Calculations on the (103) face of Nd₂Ni₄GeP₃ (space group #99) with DFT-r2SCAN (remark: on the second side of (103), nearest to Ni) yield a r2SCAN final-state (FS) energy of CH₄ split into neighbouring adsorbates of 0.76 eV.

With DFT-r2SCAN, we obtain for the (010) face of ThIr (space group #63) (remark: on (010), nearest to Ir) a r2SCAN final-state (FS) energy of CH₄ split into neighbouring adsorbates of 0.16 eV.

With DFT-r2SCAN, we obtain for the (001) surface of GdPt3Ge (space group P4mm) a r2SCAN final-state (FS) energy of CH₄ split into neighbouring adsorbates of -0.88 eV and a r2SCAN-calculated energy of nondissociative adsorption of CH₄ of -0.16 eV.

With DFT-r2SCAN, we obtain for the (11-21) surface of DyNiZn (space group P-62m) (remark: on the NiZn side of (11−21), nearest to Ni) a r2SCAN final-state (FS) energy of CH₄ split into neighbouring adsorbates of -0.22 eV.

Calculations on the (001) face of ThIrGe₂ (space group #71) with DFT-r2SCAN (remark: on (001), nearest to Ge and Th) yield a r2SCAN final-state (FS) energy of CH₄ split into neighbouring adsorbates of 0.29 eV.

With DFT-r2SCAN, we obtain for the (103) face of NdNi₂P₂ (space group #139) (remark: on (103), nearest to Ni) a r2SCAN final-state (FS) energy of CH₄ split into neighbouring adsorbates of 1.11 eV.

Calculations on the (103) face of NdNi₂Ge₂ (space group #139) with DFT-r2SCAN (remark: on (103), nearest to Ni) yield a r2SCAN final-state (FS) energy of CH₄ split into neighbouring adsorbates of 1.11 eV.

Calculations on the (011) surface of Th3Cu4Sn4 (space group Immm) with DFT-r2SCAN (remark: on (011), nearest to Th) yield a r2SCAN final-state (FS) energy of CH₄ split into neighbouring adsorbates of 0.25 eV.